Calculated properties

Q: What does transition-state theory on HSE06-D3(BJ)//r2SCAN+rVV10 give for the reaction Mo(CO)6 → Mo(CO)5* + CO on Si(100)-(2×1), with one H on each dimer atom (1.18 nm² cell, gas at 10 Pa) (remark: not checked against measurements)?
A: The Arrhenius-form activation energy for release of the gaseous product from the surface at 250 °C is 0.15 eV and the log10 of the desorption rate constant of the gaseous product in s⁻¹ at 250 °C is 12.6.

Task: estimate the rev-vdW-DF2 on r2SCAN+rVV10 geometries result for one CH4 molecule in hydrogenated amorphous carbon (a-C:H) with 36% H (modelled as C96H54) (at one cell's lowest site, centred 2.63 Å from the nearest atom of the undisturbed glass, closest contact H to H 2.10 Å) (remark: not checked against measurements; the glass is a bond-switching model).
Answer: E_sol (vs. free gas, < 0 if bound) -0.27 eV

Q: What does ωB97M(2)//PBE0-D3(BJ) give for the gas-phase reaction Cu(hfac)2(C2H4) → Cu(hfac)2 + C2H4 (hfac: hexafluoroacetylacetonato) (remark: this method missed its lab check; a ligand is only loosely held)?
A: The BDE at 298 K is 26.7 kJ/mol.

Task: estimate the LAK on r2SCAN geometries result for an O atom (bonded to 1 In, 1 Ga and 1 Zn; 3.40 Å from the defect) at interstitial H (charge -1; as H on metal; nearest metals Zn at 1.7 Å, Ga at 1.8 Å, Ga at 3.0 Å, Zn at 3.3 Å and Ga at 3.3 Å) in amorphous InGaZnO4 (cooled at 3 K/ps) (remark: such values missed their lab check; a learned potential made the glass; usually not the lowest form at this charge; includes a lasting rearrangement of the glass).
Answer: NQCC C_Q for ¹⁷O 5.23 MHz

Task: estimate the PBEsol ΔSCF on r2SCAN+rVV10 geometries result for a Hf atom (in Cl3Hf; bonded to 3 Cl, and to Cu of the surface) of the adsorbed product of the step HfCl4 → HfCl3* + Cl* on adsorbate-free Cu(111) (coverage 1.14 per nm²) (remark: its lab check passed, but had no case like this; its calibration, in a metal, may not carry over; the product may have lower forms; less sure for a transition metal in a compound).
Answer: Fermi-referenced Hf 4f7/2 XPS binding energy calibrated to a single measured peak 15.88 eV

Q: What does r2SCAN give for Al substituting on the Si site at the (211) twin interface in C11b-type WSi2 (substituting for Si 3.4 Å from the boundary plane, one solute atom per 0.85 nm²) (remark: not checked against measurements)?
A: The segregation energy E_seg (zero: solute substituting in bulk WSi2, negative: bound) is 0.11 eV.

Task: estimate the LAK ΔSCF on r2SCAN geometries result for an In atom (neighbours O at 2.08, 2.12, 2.13, 2.15, 2.26 and 2.46 Å; nearest metal Zn at 3.02 Å) in amorphous In-Ga-Zn oxide (In:Ga:Zn = 5:1:6) (defect-free, quenched sample 4) (remark: not checked against measurements; a learned potential made the glass).
Answer: In 3d BE shift vs. mean In BE of the defect-free film -0.28 eV

Task: estimate the rev-vdW-DF2 result for the (310) surface of CuAl (C2/m) (outer planes as cut: Al/Cu/Al/Cu at depths of 0.0/0.3/0.7/0.9 Å, axes: 12.1 × 4.1 × 6.9 Å) (remark: not checked against measurements).
Answer: workfunction 4.67 eV

Task: estimate the DD-r2SCAN result for the point defect N(O) in α-quartz silica (net spin 1 μB at charge 0 and 0 μB at charge -1) (remark: such values missed their lab check).
Answer: photon energy of vertical emission on electron capture at charge 0, if radiative 3.52 eV, vertical defect-to-conduction-band transition energy, initial charge -1 6.32 eV, photon energy of vertical emission on hole capture at charge -1, if radiative 4.26 eV and optical ionization energy (vertical) for hole detrapping from charge 0 7.06 eV

Task: estimate the harmonic transition-state theory on r2SCAN+rVV10//rev-vdW-DF2 result for the reaction Ru(CH2CHCH2)2* + O* → Ru(CH2CHCH2)(CH2CCH2)* + OH* on Ru(0001) (remark: the same calculation in rev-vdW-DF2 missed its lab check on barriers; the barrier may be far too high, as the path may not begin at the reactant's lowest pose).
Answer: log₁₀(k_1/s⁻¹), forward step, per site with θ = 1 for each adsorbed reactant, T = 200 °C -8.0, log₁₀(k_1/s⁻¹), forward step, per site with θ = 1 for each adsorbed reactant, T = 300 °C -4.2, log₁₀(k_1/s⁻¹), forward step, per site with θ = 1 for each adsorbed reactant, T = 400 °C -1.5 and log10 of the reverse reaction rate per site in s⁻¹ at unit coverages and 300 °C -1.6

Task: estimate the r2SCAN result for the point defect C(Zr) in baddeleyite (zirconia).
Answer: closest carbon–oxygen distance, charge state 0 1.28 Å, C off-site displacement, q = 0 1.31 Å, closest carbon–oxygen distance, charge state -1 1.36 Å and C off-site displacement, q = -1 1.05 Å

Q: What does r2SCAN+rVV10 give for lone In atom on a one-layer-thick, defect-free h-BN membrane without a substrate (remark: this method missed its lab check)?
A: The E_ads at the most favorable site, referenced to the isolated atom, positive for binding is 0.32 eV, the energy at the top of the pass-through barrier, relative to the atom far from the sheet is 8.69 eV, the energy relative to bulk In at its deepest site is 2.32 eV and the energy change on moving one In atom from the bulk to the transition state for crossing the sheet is 11.33 eV.

Task: estimate the r2SCAN+rVV10 result for one Re atom on unsupported perfect graphene (remark: this method missed its lab check).
Answer: energy relative to bulk Re at its deepest site 7.80 eV and energy change on moving one Re atom from the bulk to the transition state for crossing the sheet 13.50 eV

Q: What does r2SCAN-D4//ωB97X-D3(BJ) give for the electron-induced gas-phase heterolytic cleavage of InH2(NiPr2) to InH2⁻ and NiPr2⁺ with rearrangement of the cation (remark: not checked against measurements)?
A: The 0 K thermochemical limit for the reaction is 6.36 eV.

Q: What does r2SCAN give for a Ga atom (bonded to 5 O; 2.58 Å from the defect) at interstitial H (charge +1; as a hydroxyl; nearest metals Ga at 2.6 Å, Zn at 2.6 Å, Ga at 2.6 Å, Ga at 2.9 Å and Ga at 3.3 Å) in amorphous phase of In-Ga-Zn-O with 2:3:1 cation stoichiometry (remark: such values missed their lab check; a learned potential made the glass; the sign means little, as η is near 1)?
A: The ⁷¹Ga quadrupolar coupling constant C_Q is -18.7 MHz and the η (EFG) is 0.90.

Task: estimate the LAK on r2SCAN geometries result for an O atom (bonded to 2 In and 1 Ga; 2.95 Å from the defect) at interstitial H (charge -1; as H on metal; nearest metals In at 1.7 Å, Ga at 2.9 Å, In at 3.0 Å, In at 3.4 Å and In at 3.4 Å) in amorphous phase of In-Ga-Zn-O with 3:1:2 cation stoichiometry (remark: such values missed their lab check; a learned potential made the glass; usually not the lowest form at this charge).
Answer: NQCC C_Q for ¹⁷O 5.01 MHz